Computed values

gas-phase dissociative attachment (e + GeCl(NH2)2 → NH2 + GeCl(NH2)⁻) | r²SCAN-D4//ωB97X-D3(BJ) (remark: not checked against measurements) | thermochemical threshold energy at 0 K 0.86 eV
the gas-phase dissociative ionization e⁻ + SnMe(OH)3 → SnMe(OH)2 + OH⁺ + 2 e⁻ | B2GP-PLYP-D3(BJ)//ωB97X-D3(BJ) (remark: not checked against measurements) | thermochemical threshold energy at 0 K 16.83 eV
gas-phase dissociative attachment (e + SiCl3(OH) → OH + SiCl3⁻) | PBE0-D3(BJ)//ωB97X-D3(BJ) (remark: not checked against measurements) | thermochemical threshold energy at 0 K 2.48 eV
dissociative ionization of gaseous BH2(CF3) by electron impact to give BH2 + CF3⁺ + 2 e⁻ | PBE0-D3(BJ)//ωB97X-D3(BJ) (remark: not checked against measurements) | thermochemical threshold energy at 0 K 13.31 eV
the gas-phase dissociative ionization e⁻ + AlH2(NEt2) → AlH(NEt2)⁺ + H + 2 e⁻ | CCSD(T)//ωB97X-D3(BJ) (remark: not checked against measurements) | thermochemical threshold energy at 0 K 9.76 eV
gas-phase dissociative electron attachment e⁻ + AcOMe → OAc + CH3⁻, parent molecule: methyl acetate | B2GP-PLYP-D3(BJ)//ωB97X-D3(BJ) (remark: not checked against measurements) | thermochemical threshold energy at 0 K 3.66 eV
gas-phase dissociative ionization e⁻ + Co(C2Me2)(CO)(NO) → Co(CO)(NO)⁺ + MeC≡CMe + 2 e⁻, C2Me2: 2-butyne | B2GP-PLYP-D3(BJ)//ωB97X-D3(BJ) (remark: not checked against measurements) | thermochemical threshold energy at 0 K 8.78 eV
the gas-phase dissociative electron attachment e⁻ + Si(O)Me → SiMe⁻ + O | CCSD(T)//ωB97X-D3(BJ) (remark: not checked against measurements) | thermochemical threshold energy at 0 K 5.23 eV
dissociative attachment process e + NiHCl → Cl⁻ + NiH in the gas phase | ωB97M-V//ωB97X-D3(BJ) (remark: not checked against measurements) | thermochemical threshold energy at 0 K -0.20 eV
the gas-phase ion-pair formation e⁻ + ZrCl4(NHMe2) → ZrCl4⁻ + HNMe2⁺ + e⁻ | r²SCAN-D4//ωB97X-D3(BJ) (remark: not checked against measurements) | thermochemical threshold energy at 0 K 7.46 eV
gas-phase dissociative ionization e⁻ + Sb(vinyl)3 → Sb(vinyl)2⁺ + C2H3 + 2 e⁻ | PBE0-D3(BJ)//ωB97X-D3(BJ) (remark: not checked against measurements) | thermochemical threshold energy at 0 K 9.79 eV
gas-phase dissociative ionization e⁻ + RhH(chd) → RhH⁺ + chd + 2 e⁻, chd: 1,3-cyclohexadiene | B2GP-PLYP-D3(BJ)//ωB97X-D3(BJ) (remark: not checked against measurements) | thermochemical threshold energy at 0 K 10.95 eV
the gas-phase dissociative ionization e⁻ + HfCl(OMe)2 → HfCl(OMe)⁺ + OCH3 + 2 e⁻ | ωB97M-V//ωB97X-D3(BJ) (remark: not checked against measurements) | thermochemical threshold energy at 0 K 11.87 eV
dissociative (e,2e) reaction of gas-phase RhH2Cl leading to atomic H and rearranged RhHCl⁺ | PBE0-D3(BJ)//ωB97X-D3(BJ) (remark: not checked against measurements; a species has a lower, rearranged form) | thermochemical threshold energy at 0 K 10.62 eV
gas-phase dissociative attachment (e + Mg(SiH3)Cl → SiH3 + MgCl⁻) | ωB97M-V//ωB97X-D3(BJ) (remark: not checked against measurements) | thermochemical threshold energy at 0 K 1.00 eV
gas-phase dissociative ionization e⁻ + CoCp(C2H4) → Co(C2H4)⁺ + Cp + 2 e⁻ | ωB97M-V//ωB97X-D3(BJ) (remark: not checked against measurements) | thermochemical threshold energy at 0 K 9.96 eV
dissociative attachment process e + CH2FCF2 → F⁻ + CH2FCF in the gas phase, parent molecule: 1,1,2-trifluoroethyl radical | B2GP-PLYP-D3(BJ)//ωB97X-D3(BJ) (remark: not checked against measurements) | thermochemical threshold energy at 0 K 1.28 eV
gas-phase DI channel e⁻ + GeI4 → 2e⁻ + GeI3⁺ + I | B2GP-PLYP-D3(BJ)//ωB97X-D3(BJ) (remark: not checked against measurements) | thermochemical threshold energy at 0 K 9.85 eV
the gas-phase ion-pair formation e⁻ + ZnMe(NHtBu) → ZnMe⁻ + NHtBu⁺ (rearranged) + e⁻ | ωB97M-V//ωB97X-D3(BJ) (remark: not checked against measurements) | thermochemical threshold energy at 0 K 7.48 eV
gas-phase DI channel e⁻ + ZrClBr3 → 2e⁻ + ZrBr3⁺ + Cl | r²SCAN-D4//ωB97X-D3(BJ) (remark: not checked against measurements) | thermochemical threshold energy at 0 K 12.52 eV
dissociative electron attachment to gas-phase GeH2Cl2 yielding GeH2Cl⁻ + Cl | r²SCAN-D4//ωB97X-D3(BJ) (remark: not checked against measurements) | thermochemical threshold energy at 0 K 1.79 eV
dissociative attachment process e + MgBr(OH) → Br⁻ + Mg(OH) in the gas phase | r²SCAN-D4//ωB97X-D3(BJ) (remark: not checked against measurements) | thermochemical threshold energy at 0 K 0.82 eV
gas-phase dissociative ionization e⁻ + CH2OMe → CH3OCH + H⁺ + 2 e⁻, parent molecule: methoxymethyl radical | r²SCAN-D4//ωB97X-D3(BJ) (remark: not checked against measurements) | thermochemical threshold energy at 0 K 17.30 eV
gas-phase EI fragmentation pathway Ga(GeH3)Cl2 + e⁻ → [GaCl2]⁺ + GeH3 + 2e⁻ | CCSD(T)//ωB97X-D3(BJ) (remark: not checked against measurements) | thermochemical threshold energy at 0 K 11.00 eV
the gas-phase dissociative electron attachment e⁻ + As(CF3)2 → As(CF3) + CF3⁻ | ωB97M-V//ωB97X-D3(BJ) (remark: not checked against measurements) | thermochemical threshold energy at 0 K 0.70 eV
gas-phase dissociative electron attachment e⁻ + AlCl(NMe2)2 → Al(NMe2)2⁻ + Cl | PBE0-D3(BJ)//ωB97X-D3(BJ) (remark: not checked against measurements) | thermochemical threshold energy at 0 K 4.02 eV
gas-phase dissociative electron attachment e⁻ + Zr(MeCp)2(OMe) → Zr(MeCp)2⁻ + OCH3 | PBE0-D3(BJ)//ωB97X-D3(BJ) (remark: not checked against measurements) | thermochemical threshold energy at 0 K 4.17 eV
the gas-phase dissociative ionization e⁻ + MoF2(OH) → MoF(OH) + F⁺ + 2 e⁻ | ωB97M-V//ωB97X-D3(BJ) (remark: not checked against measurements) | thermochemical threshold energy at 0 K 22.94 eV
the gas-phase dissociative electron attachment e⁻ + FeCp(SiH3)(CO) → FeCp(CO) + SiH3⁻ | r²SCAN-D4//ωB97X-D3(BJ) (remark: not checked against measurements) | thermochemical threshold energy at 0 K 0.84 eV
the gas-phase dissociative ionization e⁻ + WCl5(PMe3) → WCl5 + PMe3⁺ + 2 e⁻ | r²SCAN-D4//ωB97X-D3(BJ) (remark: not checked against measurements) | thermochemical threshold energy at 0 K 9.03 eV
dissociative electron attachment to gas-phase InH2(NiPr2) forming NiPr2⁻ and InH2 | r²SCAN-D4//ωB97X-D3(BJ) (remark: not checked against measurements) | thermochemical threshold energy at 0 K 1.76 eV
gas-phase ion-pair formation e⁻ + TiEtCl3 → TiCl3⁻ + C2H5⁺ + e⁻ | PBE0-D3(BJ)//ωB97X-D3(BJ) (remark: not checked against measurements) | thermochemical threshold energy at 0 K 8.16 eV